Calculated properties

[DFT-PBEsol] monoclinic ZrO2 in P21/c, Nb on Zr's site next to a vacancy of Zr, in the lowest form on its migration path (remark: a rival form or path lies close; not checked against measurements): lowest eigenvalue of the elastic dipole tensor in charge state -3, with the Fermi level at the VBM (positive for lattice expansion) = -0.8 eV, P2 (principal elastic dipole components ordered P1 ≤ P2 ≤ P3, positive = expansive), q = -3, EF = E_VBM = 0.1 eV, P1 in the -3 charge state for EF = Ev (elastic dipole principal values ordered P1 ≥ P2 ≥ P3, positive for dilatation of the crystal) = 13.8 eV
[DFT-PBEsol] β-SiC, interstitial Ar (Ar_i), in the energetically most favorable arrangement on its migration route (remark: not checked against measurements): P_min (q = 0), lowest principal value of the elastic dipole tensor Pij (P > 0 for expansion) = 11.0 eV, second-largest principal component of the elastic dipole tensor for charge state 0 (positive if the defect expands the lattice) = 13.0 eV, largest eigenvalue of the defect force-dipole tensor at charge 0 (positive when the defect expands the lattice) = 51.7 eV
[DFT (r2SCAN)] beta-Ga2O3 in C2/m, interstitial Na (Na_i), in the energetically most favorable arrangement on its migration route (remark: not checked against measurements): lowest eigenvalue of the elastic dipole tensor in charge state +1, with the Fermi level at the VBM (positive for lattice expansion) = 3.3 eV, P2 (principal elastic dipole components ordered P1 ≤ P2 ≤ P3, positive = expansive), q = +1, EF = E_VBM = 13.2 eV, P1 in the +1 charge state for EF = Ev (elastic dipole principal values ordered P1 ≥ P2 ≥ P3, positive for dilatation of the crystal) = 18.2 eV
[DD-r2SCAN] InGaZnO4 in P2/m, Li-Ga pair (Li_Zn–Ga_Zn), cation-ordered structure, lowest-energy configuration for each charge state (remark: the supercell may bias an open shell's anisotropy; not checked against measurements): lowest eigenvalue of the elastic dipole tensor in charge state +1, with the Fermi level at the VBM (positive for lattice expansion) = -5.9 eV, P2 (principal elastic dipole components ordered P1 ≤ P2 ≤ P3, positive = expansive), q = +1, EF = E_VBM = -3.3 eV, P1 in the +1 charge state for EF = Ev (elastic dipole principal values ordered P1 ≥ P2 ≥ P3, positive for dilatation of the crystal) = 3.8 eV
[hybrid DFT (HSE06)] monoclinic HfO2, H-C pair (H_i–C_O), lowest formation energy configuration for each q (remark: not checked against measurements): lowest eigenvalue of the elastic dipole tensor in charge state +1, with the Fermi level at the VBM (positive for lattice expansion) = -0.9 eV, P2 (principal elastic dipole components ordered P1 ≤ P2 ≤ P3, positive = expansive), q = +1, EF = E_VBM = 5.3 eV, P1 in the +1 charge state for EF = Ev (elastic dipole principal values ordered P1 ≥ P2 ≥ P3, positive for dilatation of the crystal) = 9.3 eV
[hybrid DFT (HSE06)] alpha-GaN, interstitial Mo (Mo_i), lowest formation energy configuration for each q (remark: not checked against measurements): lowest eigenvalue of the elastic dipole tensor in charge state +3, with the Fermi level at the VBM (positive for lattice expansion) = 15.9 eV, P2 (principal elastic dipole components ordered P1 ≤ P2 ≤ P3, positive = expansive), q = +3, EF = E_VBM = 26.6 eV, P1 in the +3 charge state for EF = Ev (elastic dipole principal values ordered P1 ≥ P2 ≥ P3, positive for dilatation of the crystal) = 28.0 eV
[DFT (r2SCAN)] 2H-AlN, Zn-O pair (Zn_Al–O_N), lowest formation energy configuration for each q (remark: not checked against measurements): P_min (q = 0), lowest principal value of the elastic dipole tensor Pij (P > 0 for expansion) = 2.9 eV, second-largest principal component of the elastic dipole tensor for charge state 0 (positive if the defect expands the lattice) = 3.2 eV, largest eigenvalue of the defect force-dipole tensor at charge 0 (positive when the defect expands the lattice) = 4.0 eV
[DD-r2SCAN] hexagonal La2O3, Cr dopant on a La site (Cr_La), lowest formation energy configuration for each q (remark: the supercell may bias an open shell's anisotropy; not checked against measurements): lowest eigenvalue of the elastic dipole tensor in charge state +1, with the Fermi level at the VBM (positive for lattice expansion) = -8.9 eV, P2 (principal elastic dipole components ordered P1 ≤ P2 ≤ P3, positive = expansive), q = +1, EF = E_VBM = -8.9 eV, P1 in the +1 charge state for EF = Ev (elastic dipole principal values ordered P1 ≥ P2 ≥ P3, positive for dilatation of the crystal) = 3.0 eV
[hybrid DFT (HSE06)] HfZrO4 in Pc, Al on Zr's site, an ordered alloy, in its lowest form at each charge (remark: not checked against measurements): lowest eigenvalue of the elastic dipole tensor in charge state -1, with the Fermi level at the VBM (positive for lattice expansion) = -8.3 eV, P2 (principal elastic dipole components ordered P1 ≤ P2 ≤ P3, positive = expansive), q = -1, EF = E_VBM = -5.9 eV, P1 in the -1 charge state for EF = Ev (elastic dipole principal values ordered P1 ≥ P2 ≥ P3, positive for dilatation of the crystal) = 4.1 eV
[DFT (r2SCAN)] zinc-blende SiGe in F-43m, vacancy of Ge next to a vacancy of Si, an ordered alloy, in its lowest form at each charge (remark: the spin is unsure; not checked against measurements): lowest eigenvalue of the elastic dipole tensor in charge state -3, with the Fermi level at the VBM (positive for lattice expansion) = -25.2 eV, P2 (principal elastic dipole components ordered P1 ≤ P2 ≤ P3, positive = expansive), q = -3, EF = E_VBM = -13.6 eV, P1 in the -3 charge state for EF = Ev (elastic dipole principal values ordered P1 ≥ P2 ≥ P3, positive for dilatation of the crystal) = -12.8 eV
[DD-r2SCAN] beta-Si3N4 in P6_3/m, P-O pair (P_Si–O_N), lowest formation energy configuration for each q (remark: the pair may not be bound; not checked against measurements): lowest eigenvalue of the elastic dipole tensor in charge state +2, with the Fermi level at the VBM (positive for lattice expansion) = -7.4 eV, P2 (principal elastic dipole components ordered P1 ≤ P2 ≤ P3, positive = expansive), q = +2, EF = E_VBM = -5.3 eV, P1 in the +2 charge state for EF = Ev (elastic dipole principal values ordered P1 ≥ P2 ≥ P3, positive for dilatation of the crystal) = -3.3 eV